DFT results

According to r2SCAN on HSE06 geometries, the complex formed by substitutional tantalum on the hafnium site and substitutional scandium on the hafnium site (Ta_Hf–Sc_Hf) in HfO2 (hafnium dioxide) (Pca21) (charge -1, spin 1/2, about C1 symmetry, nucleus: Ta with 7 O at 1.98 to 2.33 Å, part of the defect and with the most spin) (remark: transition-metal guests' couplings missed their lab check; the electron may be partly the host's own; the orbital term is left out, and may be large; the isotropic part lacks core polarization; in a test radical the isotropic part was over 25% off the all-electron value) has a tantalum-181 axial hyperfine constant (A∥ − a)/2 of -62.8 MHz.